Computed values

- the gas-phase reaction GaEt3(py) → GaEt3 + pyridine, py: pyridine: a collision-limit estimate on r2SCAN-D4//PBE0-D3(BJ) (remark: not checked against measurements) upper-limit estimate of log10(k_∞ / s⁻¹) at T = 200 °C 9.3, upper-limit estimate of log10(k_∞ / s⁻¹) at T = 300 °C 10.9, upper-limit estimate of log10(k_∞ / s⁻¹) at T = 400 °C 12.0
- gas-phase reaction [Y(vinyl)3]2 → 2 Y(vinyl)3: a collision-limit estimate on ωB97M-V//PBE0-D3(BJ) (remark: not checked against measurements) upper-limit estimate of log10(k_∞ / s⁻¹) at T = 200 °C -2.1, upper-limit estimate of log10(k_∞ / s⁻¹) at T = 300 °C 1.7, upper-limit estimate of log10(k_∞ / s⁻¹) at T = 400 °C 4.3